Calculated properties

Li4Ni3Ti3Nb2O16 [P1] by r2SCAN+U → density ρ 4.35 g/cm³, E_hull (compound itself excluded from the hull) 33 meV/atom
ZnMoO4 [P2/c], element: O, site: O2 by the Bethe-Salpeter equation for an X-ray absorption spectrum (on r2SCAN's bands) (remark: at one of O's 2 sites) → BSE absorption cross-section at the first O K-edge peak 1.93 Mb
cubic K2LiAlF6 [Fm-3m] by r2SCAN → formation energy per atom -3.5 eV per atom
AgCd2AlTe4 [I-42m] by HSE06+D3 → theoretical band gap Eg 2.0 eV
(116)-oriented tetragonal Al2 In1 Pd5 surface [No. 139] by r2SCAN → workfunction 4.7 eV
orthorhombic N8 Si5 Sr2 [No. 31], temperature: 300 by Boltzmann equation in PET-MAD, on a structure that the potential relaxed and DFT didn't → isotropic average of the lattice thermal conductivity κl at 300 K from MLP-based BTE calculations 3.94 W/mK, lattice thermal conductivity along the most conductive direction at 300 K from the Boltzmann transport equation with a machine-learned potential 4.73 W/mK, smallest principal value of the MLIP-based BTE lattice thermal conductivity tensor at 300 K 3.52 W/mK, highest-to-lowest directional ratio of lattice thermal conductivity κl at 300 K obtained by solving the BTE with a machine learning potential (MLP) 1.34, average lattice thermal conductivity without isotope scattering at 300 K from the Boltzmann transport equation with a machine-learned interatomic potential 3.98 W/mK, average phonon linewidth as a percentage of frequency at 300 K from a BTE calculation with a machine learning potential (MLP) 1.84 %
(010)-oriented orthorhombic Cd1 Ga1 S1 Sb1 surface [No. 29] by r2SCAN → ionization potential (IP) 5.0 eV
monoclinic Cu3 Pd4 [No. 12] by r2SCAN → formation energy per atom 0.0 eV per atom
Mo4N3 [I4/mmm] by r2SCAN → formation energy per atom -0.2 eV per atom
monoclinic As1 Ni1 Ta2 [No. 11] by the Boltzmann equation for a metal (on r2SCAN's electron-phonon coupling, with PBEsol's spin-orbit correction) → r2SCAN electron mean free path at 300 K, including any spin-orbit correction 4.3 nm, r2SCAN electron-phonon resistivity at 300 K, SOC-corrected where applicable 44.28 μΩ·cm, 300 K resistivity of 8-nm-wide square nanowires from r2SCAN, corrected for spin-orbit interaction where applicable 48.2 μΩ·cm, Drude relaxation time at 300 K (r2SCAN, with any spin-orbit correction) 10.3 fs, electrical resistivity anisotropy ratio (max/min) 2.13, intrinsic (phonon-limited) resistivity along the easy transport direction at 300 K 32.83 μΩ·cm
tetragonal ordered In0.75Al0.25P [No. 121] by r2SCAN+rVV10 with independent particles and HSE06's gap, at long wavelengths → static birefringence Δn (IPA) 0.011, independent-particle refractive index in the long-wavelength limit 2.93
cubic Cu3 Mn4 O12 Sr1 [No. 204] by r2SCAN+U → max. atomic moment 2.61 μB, μ0M 0.55 T, lowest energy among non-FM spin configurations, referenced to FM -60 meV per magnetic atom